Computed values

[HSE06-D3(BJ)//r²SCAN+rVV10] Si(110), with one H on each top Si atom, reaction Si-H* + SiMe3(NMe2) → Si-NMe2* + SiHMe3 (SiMe3(NMe2) = (dimethylamino)trimethylsilane), 1.25 nm² cell (remark: r2SCAN+rVV10 missed its lab check on barriers): surface reaction barrier starting from the adsorbed state = 2.26 eV, transition-state energy relative to the separated reactants = 1.74 eV
[HSE06-D3(BJ)//r²SCAN+rVV10] a-SiO2 with a surface OH coverage of 4.1 per nm², reaction O-H* + SiMe3Cl → O-SiMe3* + HCl (SiMe3Cl = chlorotrimethylsilane), 1.45 nm² cell (remark: r2SCAN+rVV10 missed its lab check on barriers; one patch of a glass that a learned potential made; the slab has a lower form): surface reaction barrier starting from the adsorbed state = 1.56 eV, transition-state energy relative to the separated reactants = 0.58 eV